First-principles data

MoSSe monolayer (S side down)/CoSi2(111)
functional: r²SCAN+rVV10
unrelaxed work of separation: 0.420 J/m²
spacing: 2.87 Å
work function of the contact: 5.27 eV
change of vacuum level on adding the sheet: -0.810 eV

Pm-3m ScPt3(110) on I41/amd CaCrO4(101)
functional: r²SCAN+rVV10
remark: this method failed a lab check: work of separation
work of separation: 1.56 J/m²

OsSi2 (space group Cmce)
functional: DFT (r2SCAN)
volume: 14.1 Å³/atom

Si(110) with a HfS2(0001) overlayer, fit 2
functional: r²SCAN+rVV10
work of separation: 0.495 J/m²
shortest distance across: 2.20 Å
interface dipole: 0.753 eV

trigonal La2O3(01-11) with a MgSiN2(010) overlayer
functional: r²SCAN+rVV10 with HSE06 band edges
valence offset (film less substrate): 0.694 eV
conduction offset (film less substrate): 1.01 eV

Ge(001)–TaSi2 interface
functional: r²SCAN with HSE06 band edges
electron barrier: 0.541 eV
hole barrier: 0.112 eV

2D heterostructure SnS/MoSSe
functional: r²SCAN+rVV10 with HSE06 band edges
remark: this method failed a lab check: barrier for holes
hole barrier from the lower sheet into the upper: -0.422 eV

2D heterostructure SnO/phosphorene
functional: r²SCAN+rVV10
binding energy: 14.9 meV/Å²
spacing: 3.71 Å
interface dipole: -0.132 eV

InxAl1−xAs (x = 0.8125)/AlSb heterostructure on a (001) AlAs0.375Sb0.625 substrate
functional: HSE06 + SOC
electron barrier from the first layer into the second: 0.957 eV
hole barrier from the first layer into the second: -0.447 eV
calculated first layer's gap: 0.727 eV
calculated second layer's gap: 1.24 eV

Rh(110) with a Bi3Se4(0001) overlayer
functional: r²SCAN+rVV10
work of separation: 2.74 J/m²
shortest distance across: 2.43 Å
contact potential: 0.169 eV

YOF(0001) with a CuAlSe2(101) overlayer
functional: r²SCAN+rVV10 with HSE06 band edges
valence offset (film less substrate): 3.18 eV
conduction offset (film less substrate): -1.17 eV

Cu(110) with a PrPt2(110) overlayer, fit 4
functional: r²SCAN+rVV10
work of separation: 3.04 J/m²
shortest distance across: 2.40 Å
contact potential: -1.25 eV